With r2SCAN+rVV10, we obtain for a single Ni adatom on monolayer WS2 under 3% of biaxial tension a nearest S neighbor distance in the transition-state geometry of the most favorable hop of 2.03 Å, a vertical distance above the clean surface's outermost atom at the saddle of the minimum-barrier hop of 0.98 Å, a Bader charge at the saddle point of the lowest-barrier hop of 0.37 e and an absolute Hirshfeld spin moment of the adatom at the saddle point of the easiest hop of 0.00 μB.